[HSE06 + SOC] YZnPO (space group R-3m): undoped electrical conductivity over relaxation time along the a axis at 900 K = 5.5e-05 ×10¹⁸ per Ω m s, σc/τ (undoped, 900 K) = 1.4e-05 ×10¹⁸ per Ω m s
[r2SCAN + SOC] La3BiO3 (space group C2/m) (remark: The undoped crystal's own electrons and holes change the coefficient by 10 μV/K or more up to 10¹⁸ per cm³ at 600 K and up to 10¹⁹ at 900 K, and the second set's often at heavier doping and lower temperature too. Those values hang on the gap, and on giving electrons and holes the same relaxation time. r2SCAN usually makes a gap too narrow): lowest principal conductivity over scattering time at room temperature without doping = 2.4e-06 ×10¹⁸ per Ω m s
[HSE06 + SOC] Ba3Ta2S8 (space group P2/m): σ/τ (undoped, 600 K) = 6.9e-06 ×10¹⁸ per Ω m s
[HSE06 + SOC] Bi3Te2S (space group P-3m1): σc/τ (undoped, 300 K) = 0.35 ×10¹⁸ per Ω m s, σc/τ (undoped, 600 K) = 0.80 ×10¹⁸ per Ω m s, σc/τ (undoped, 900 K) = 1.3 ×10¹⁸ per Ω m s
[r2SCAN + SOC] Sn2P2Se6 (space group P21/c) (remark: The undoped crystal's own electrons and holes change the coefficient by 10 μV/K or more up to 10¹⁸ per cm³ at 900 K, and the second set's often at heavier doping and lower temperature too. Those values hang on the gap, and on giving electrons and holes the same relaxation time. r2SCAN usually makes a gap too narrow. HSE06 gives these bands a gap of 1.67 eV): σ/τ in the direction of maximum conductivity at zero doping and T = 600 K = 4.5e-05 ×10¹⁸ per Ω m s, electrical conductivity divided by relaxation time (undoped, second-best conducting axis, 600 K) = 1.4e-05 ×10¹⁸ per Ω m s, lowest principal conductivity over scattering time at 600 K without doping = 1.2e-05 ×10¹⁸ per Ω m s
[HSE06 + SOC] indium oxide (In2O3) (space group Pnma): σ/τ (undoped, 900 K) = 0.00046 ×10¹⁸ per Ω m s
[HSE06 + SOC] Rh2WO6 (space group P4_2/mnm): σ/τ (undoped, 600 K) = 8.5e-05 ×10¹⁸ per Ω m s
[HSE06 + SOC] YAgSe2 (space group P212121): undoped electrical conductivity over relaxation time along the a axis at 900 K = 2.3e-05 ×10¹⁸ per Ω m s, intrinsic b-axis conductivity per unit relaxation time (σb/τ) at T = 900 K = 1.7e-05 ×10¹⁸ per Ω m s, σc/τ (undoped, 900 K) = 9.9e-06 ×10¹⁸ per Ω m s
[HSE06 + SOC] SrMg5Sb4 (space group P-3m1): σ/τ (undoped, 600 K) = 0.0075 ×10¹⁸ per Ω m s
[HSE06 + SOC] orthorhombic tin monosulfide (space group Pnma): σc/τ (undoped, 300 K) = 3.6e-06 ×10¹⁸ per Ω m s
[HSE06 + SOC] SbTe (space group P-3m1): σc/τ (undoped, 300 K) = 1.7 ×10¹⁸ per Ω m s, σc/τ (undoped, 600 K) = 1.9 ×10¹⁸ per Ω m s
[r2SCAN + SOC] Ca2CuZn2P3 (space group P6_3/mmc) (remark: The undoped crystal's own electrons and holes change the coefficient by 10 μV/K or more up to 10¹⁹ per cm³ at 600 K and up to 10¹⁹ at 900 K, and the second set's often at heavier doping and lower temperature too. Those values hang on the gap, and on giving electrons and holes the same relaxation time. r2SCAN usually makes a gap too narrow. HSE06 gives these bands a gap of 0.88 eV): σc/τ (undoped, 300 K) = 0.00058 ×10¹⁸ per Ω m s, σc/τ (undoped, 600 K) = 0.083 ×10¹⁸ per Ω m s
[r2SCAN + SOC] K2CdPb (space group Cmcm) (remark: The undoped crystal's own electrons and holes change the coefficient by 10 μV/K or more up to 10¹⁸ per cm³ at 300 K, up to 10¹⁹ at 600 K and up to 10²⁰ at 900 K, and the second set's often at heavier doping and lower temperature too. Those values hang on the gap, and on giving electrons and holes the same relaxation time. r2SCAN usually makes a gap too narrow. HSE06 gives these bands a gap of 0.36 eV): σ/τ (undoped, 300 K) = 0.041 ×10¹⁸ per Ω m s
[r2SCAN + SOC] CaSb2Te4 (space group R-3m) (remark: The undoped crystal's own electrons and holes change the coefficient by 10 μV/K or more up to 10¹⁸ per cm³ at 600 K and up to 10¹⁹ at 900 K, and the second set's often at heavier doping and lower temperature too. Those values, of which some even have their sign reversed, hang on the gap, and on giving electrons and holes the same relaxation time. r2SCAN usually makes a gap too narrow. HSE06 gives these bands a gap of 0.53 eV): σc/τ (undoped, 900 K) = 0.11 ×10¹⁸ per Ω m s
[r2SCAN + SOC] CaP2 (space group P2_1/c) (remark: The undoped crystal's own electrons and holes change the coefficient by 10 μV/K or more up to 10¹⁸ per cm³ at 900 K, and the second set's often at heavier doping and lower temperature too. Those values hang on the gap, and on giving electrons and holes the same relaxation time. r2SCAN usually makes a gap too narrow. HSE06 gives these bands a gap of 1.52 eV): σ/τ (undoped, 600 K) = 0.00018 ×10¹⁸ per Ω m s, σ/τ (undoped, 900 K) = 0.011 ×10¹⁸ per Ω m s
[HSE06 + SOC] Sn2Sb2Te5 (space group P-3m1): σc/τ (undoped, 900 K) = 1.3 ×10¹⁸ per Ω m s
[HSE06 + SOC] ordered Sn0.5Ge0.5Te (space group Pnma): undoped electrical conductivity over relaxation time along the a axis at room temperature = 0.00023 ×10¹⁸ per Ω m s, undoped electrical conductivity over relaxation time along the a axis at 600 K = 0.048 ×10¹⁸ per Ω m s, undoped electrical conductivity over relaxation time along the a axis at 900 K = 0.34 ×10¹⁸ per Ω m s
[HSE06 + SOC] Al2Se5 (space group C2/m): σ/τ (undoped, 900 K) = 5.2e-05 ×10¹⁸ per Ω m s
[r2SCAN + SOC] gallium(II) sulfide (GaS) (space group P-6m2): σ/τ (undoped, 900 K) = 8.4e-05 ×10¹⁸ per Ω m s
[HSE06 + SOC] BaSr3Bi2O (space group I4mm): undoped electrical conductivity over relaxation time along the a axis at room temperature = 3.9e-06 ×10¹⁸ per Ω m s, σc/τ (undoped, 300 K) = 3.1e-07 ×10¹⁸ per Ω m s
[r2SCAN + SOC] thallium pentaphosphide (TlP5) (space group Pmc2_1) (remark: The undoped crystal's own electrons and holes change the coefficient by 10 μV/K or more up to 10¹⁸ per cm³ at 900 K, and the second set's often at heavier doping and lower temperature too. Those values hang on the gap, and on giving electrons and holes the same relaxation time. r2SCAN usually makes a gap too narrow. HSE06 gives these bands a gap of 1.67 eV): σ/τ (undoped, 600 K) = 2e-05 ×10¹⁸ per Ω m s
[r2SCAN + SOC] Ba2SnSe2S2 (space group P2_1/m): σ/τ (undoped, 900 K) = 1.2e-05 ×10¹⁸ per Ω m s
[r2SCAN + SOC] hexagonal ZnIn2S4 (space group P-3m1) (remark: The undoped crystal's own electrons and holes change the coefficient by 10 μV/K or more up to 10¹⁹ per cm³ at 600 K and up to 10²⁰ at 900 K, and the second set's often at heavier doping and lower temperature too. Those values, of which some even have their sign reversed, hang on the gap, and on giving electrons and holes the same relaxation time. r2SCAN usually makes a gap too narrow. HSE06 gives these bands a gap of 1.00 eV): σc/τ (undoped, 300 K) = 9.5e-05 ×10¹⁸ per Ω m s, σc/τ (undoped, 600 K) = 0.022 ×10¹⁸ per Ω m s, σc/τ (undoped, 900 K) = 0.11 ×10¹⁸ per Ω m s
[HSE06 + SOC] antiperovskite Sr3GeO (space group Pnma): intrinsic b-axis conductivity per unit relaxation time (σb/τ) at room temperature = 1.7e-06 ×10¹⁸ per Ω m s